Computed values

## orthorhombic HfNiSi (space group Pnma), mobile holes (h⁺)
HSE06 + spin-orbit coupling results
S at carrier concentration 1e+18 cm⁻³ and T = 300 K: -30 uV/K
S at carrier concentration 1e+19 cm⁻³ and T = 300 K: -30 uV/K
S at carrier concentration 1e+20 cm⁻³ and T = 300 K: -22 uV/K
S at carrier concentration 1e+21 cm⁻³ and T = 300 K: 28 uV/K

## AuInSnS3 (space group Cmcm), electrons
HSE06 + spin-orbit coupling results
S at carrier concentration 1e+18 cm⁻³ and T = 300 K: -538 uV/K
S at carrier concentration 1e+19 cm⁻³ and T = 300 K: -342 uV/K
S at carrier concentration 1e+20 cm⁻³ and T = 300 K: -157 uV/K
S at carrier concentration 1e+21 cm⁻³ and T = 300 K: -42 uV/K

## BaNiCr2O8 (space group R-3)
r2SCAN+U and HSE06 results
band center of the strongest IR absorption: 905 cm⁻¹
integrated molar absorption coefficient of the strongest IR band: 3934 km/mol
total IR intensity: 6595 km/mol
max. polar LO freq.: 990 cm⁻¹

## orthorhombic Sc4GeTe3 (space group Cmmm)
r2SCAN results
temperature coefficient of resistance (TCR) at room temperature: 0.36 % per K
ρ(77 K): 5.3 μΩ-cm
lowest 8 nm nanowire resistivity among the three axes at room temperature: 52 μΩ-cm
current-weighted electron mean free path at room temperature: 6.5 nm
Drude scattering time τ at room temperature: 14 fs
electronic thermal conductivity from the Wiedemann–Franz law at room temperature: 21 W/m-K

## monoclinic HgCd2Se3 (space group Cc)
r2SCAN and r2SCAN+rVV10 results
max. polar LO freq.: 199 cm⁻¹

## orthorhombic ordered Ba0.75Sr0.25Te (space group Cmmm)
r2SCAN+rVV10 results
Ba-projected mean phonon frequency: 84 cm⁻¹
Sr-projected mean phonon frequency: 96 cm⁻¹
Te-projected mean phonon frequency: 84 cm⁻¹

## SrIr2In2 (space group I4/mmm)
PBEsol + spin-orbit coupling results
temperature coefficient of resistance (TCR) at room temperature: 0.34 % per K
ρ(77 K): 4.9 μΩ-cm
lowest 8 nm nanowire resistivity among the three axes at room temperature: 34 μΩ-cm
current-weighted electron mean free path at room temperature: 8.5 nm
Drude scattering time τ at room temperature: 14 fs
electronic thermal conductivity from the Wiedemann–Franz law at room temperature: 32 W/m-K

## rhombohedral Zn2MnAl3S8 (space group R-3m), absolute temperature 300 K
r2SCAN results
heat-carrier mean free path (median): 78 nm
median group velocity of heat-carrying phonons: 3.8 km/s
median phonon lifetime (heat-carrying modes): 20 ps

## trigonal Sc2In4O9 (space group P-3c1), mobile holes (h⁺)
r2SCAN + spin-orbit coupling results
S at carrier concentration 1e+18 cm⁻³ and T = 900 K: 837 uV/K
S at carrier concentration 1e+19 cm⁻³ and T = 900 K: 638 uV/K
S at carrier concentration 1e+20 cm⁻³ and T = 900 K: 441 uV/K
S at carrier concentration 1e+21 cm⁻³ and T = 900 K: 247 uV/K

## orthorhombic V3B4 (space group Immm), absolute temperature 600 K
r2SCAN results
remark: metallic, and in good metals electrons carry most of the heat; by r2SCAN, their part is 72 W/(m K) at 300 K; the lattice part leaves out scattering by electrons, so may be too high
lattice thermal conductivity along the a axis: 49 W/m-K
lattice contribution to the b-axis thermal conductivity: 44 W/m-K
κ_lat (c axis): 32 W/m-K

## cubic Ti4CN3 (space group Pm-3m), C 1s, reference: graphite, in space group 194
r2SCAN results
core-level binding energy referenced to the Fermi level: 281.97 eV
XPS binding energy shift: -2.43 eV
initial-state contribution to the core-level shift: -1.08 eV
screening contribution to the core-level shift: -1.35 eV

## trigonal HfTaMoO6 (space group P-31c)
r2SCAN+U results
298 K rms displacement ⟨u_c²⟩^(1/2) of hafnium atoms: 0.082 Å
u_rms of Hf perpendicular to c at 298 K: 0.057 Å
298 K rms displacement ⟨u_c²⟩^(1/2) of tantalum atoms: 0.068 Å
u_rms of Ta perpendicular to c at 298 K: 0.055 Å
298 K rms displacement ⟨u_c²⟩^(1/2) of molybdenum atoms: 0.054 Å
u_rms of Mo perpendicular to c at 298 K: 0.054 Å